Calculated properties

pristine Cu(111), N atom (bonded to H, C and Si) of intact adsorbed SiH2(NHtBu)2, surface coverage 0.67 nm⁻²; r²SCAN ΔSCF on r²SCAN+rVV10 geometries (remark: not checked against measurements); core-level N 1s binding-energy shift (relative to N bonded to H, C and Si in gaseous SiH2(NHtBu)2, after adding the adsorbate-free surface's work function) -0.43 eV; initial-state part of the N 1s shift (relative to N bonded to H, C and Si in gaseous SiH2(NHtBu)2, after adding the adsorbate-free surface's work function) 1.65 eV; final-state (screening) part of the N 1s shift (relative to N bonded to H, C and Si in gaseous SiH2(NHtBu)2, after adding the adsorbate-free surface's work function) -2.08 eV
reaction Ti(CH3)2(Cp)* → Ti(CH3)(Cp)* + CH3* on Si/Ti-terminated C54-TiSi2(131) (axes a < b < c); harmonic transition-state theory on RPBE//rev-vdW-DF2; log10 k_fwd (s⁻¹) at 200 °C 12.5; log10 k_fwd (s⁻¹) at 300 °C 12.6; log10 k_fwd (s⁻¹) at 400 °C 12.6; log10(k_rev/s⁻¹) at 300 °C, per site at unit coverages 7.2
aqueous W-O scission with H3PO4 as the etching species (WO2(OH)-OWO2OH cluster for WO3), with 2 extra explicit water molecules and 1 M etchant, route where the new group first attaches to the metal; ωB97M-V/SMD//B3LYP-D4 (remark: this method missed its lab check; the change with temperature is unreliable; the metal has fewer neighbors than in many solids, so may react far more easily than its film; the metal may hold too few waters; ωB97M-V's barriers on metals are below measured ones; forms with a further bridge, which can be much lower, were left out); overall free-energy barrier ΔG‡ (80 °C, largest climb from the reactants or any earlier minimum, even an off-pathway one) 37.3 kJ mol⁻¹; log₁₀(k_TST/s⁻¹) per bond (80 °C, [etchant] = 1 M) 7.3; overall free-energy barrier ΔG‡ (160 °C, largest climb from the reactants or any earlier minimum, even an off-pathway one) 38.7 kJ mol⁻¹; log₁₀(k_TST/s⁻¹) per bond (160 °C, [etchant] = 1 M) 8.3
c-elemental silicon, Sn-Pt pair (SnSi–PtSi), charge +1, spin 1/2, about Cs symmetry, nucleus: Si with 3 Si at 2.33 to 2.36 Å and 1 Sn at 2.55 Å, 6.22 Å from the atom with the most spin; PBEsol on HSE06 geometries; spin-up minus spin-down electron count in the atom's Voronoi cell 0.032 electrons
bixbyite scandium sesquioxide, Pt substitutional on Sc (PtSc), Wyckoff position 24d, coordinated by 6 O at an average distance of 2.12 Å; r²SCAN with HSE06 band edges (remark: a charge may not be stable; the carriers may be the host's own); max. stable charge state q 3 e
amorphous GeSe, reaction Ge-Ge + NH3 → Ge-NH2 + H-Ge of one molecule with one Ge-Ge bond, at one 2.6 Å bond picked as typical, with the attacked Ge bonded to 3 Se and 1 Ge, and the leaving Ge to 2 Se and 1 Ge at angles of 94° and 103° to the bond; r²SCAN+rVV10 (remark: this method missed its lab check on reaction energies; a learned potential made the glass; the attacked bond doesn't fully break); reaction energy ΔE referenced to the isolated molecule and the bare glass, negative if favorable 1.56 eV
HCl/SiO2(0001) (α-quartz, 7.0 molecules nm⁻² adsorbed on the clean siloxane-bridged surface), removal of one surface atom as H2O(g), simulation cell with a 1.44 nm² cross-section parallel to the surface; RPBE//r²SCAN+rVV10 (remark: not checked against measurements; a rebuilt layer, which a real surface needn't reach; an upper bound); removal energy at the easiest site found, with any ligands taken from the surface 0.64 eV
C (Fd-3m), O on C's site next to a vacancy of C, net spin 3 μB at charge -1 and 2 μB at charge -2; HSE06 (remark: the spin is unsure); ΔQ (-1/-2) 0.70 amu^½ Å; maximum displacement of any atom between the q = -1 and q = -2 geometries 0.16 Å
HfO2 (Pca21), F on O's site next to F on O's site, charge -1, spin 1/2, on the O site with 3 Hf at a mean 2.10 Å and the O site with 4 Hf at a mean 2.18 Å, about C1 symmetry, nucleus: Hf with 7 O at 2.03 to 2.27 Å, 5.87 Å from the atom with the most spin; r²SCAN on HSE06 geometries (remark: hardly checked against measurements for such a metal; this charge is never the stable one; the electron may be partly the host's own; the orbital term is left out, and may be large; the isotropic part lacks core polarization); Hf-177 isotropic HFCC 8.93 MHz; ¹⁷⁷Hf anisotropic hyperfine parameter b (A∥ = a + 2b) 0.30 MHz
gaseous Al(NCO)2, name: bis(isocyanato)aluminium; G0W0@ωB97X-D3(BJ)//ωB97X-D3(BJ) (remark: not checked against measurements); IE of occupied level 7, numbered from the top with degenerate levels merged 17.4 eV; IE of occupied level 8, numbered from the top with degenerate levels merged 18.0 eV; IE of occupied level 9, numbered from the top with degenerate levels merged 18.1 eV; IE of occupied level 10, numbered from the top with degenerate levels merged 19.1 eV; IE of occupied level 11, numbered from the top with degenerate levels merged 28.9 eV; IE of occupied level 12, numbered from the top with degenerate levels merged 34.1 eV
shorted MFM stack of RuAl(110)/o-Hf0.5Zr0.5O2(001) (Pca21)/RuAl(110), 8 cation planes thick, ordered alloy, CsCl-type RuAl strained to fit the film, abrupt single-domain model, polarization counted from cubic fluorite, with 1 O removed for each outermost cation at its top interface, polarized toward the top interface, at the interface that the polarization points away from; r²SCAN+rVV10 (remark: not checked against measurements); distance between the film's outermost cation plane and the first electrode plane 2.68 Å; Δz_buckling (first electrode layer) 0.28 Å; QTAIM charge per unit area on the closer half of the electrode 3.75 e/nm²; average atoms-in-molecules (AIM) charge q(O) of the film's outermost oxygen -1.40 e; max. height of film O above the film's terminating cation layer 1.52 Å
bare Ir(111) surface, band of the bend of CH bonded to two C and Pt (mixed with the bend of CH bonded to two C and Ir; the 4th highest in wavenumber of 4 such; one mode per cell) at the reacting site after the step Pt(MeCp)Me3 → Pt(MeCp)Me2* + Me*, cell covering 1.0 square nanometres; r²SCAN+rVV10 (remark: such values missed their lab check in r2SCAN+rVV10; other bonds also changed, which the equation doesn't show; the product may have lower forms); ω_harm 860 1/cm